Li₂TeCl₆ (space group P-31m, No. 162), two-dimensional structure, 3 ML; vdW-DF3-opt1; ionization energy 7.36 eV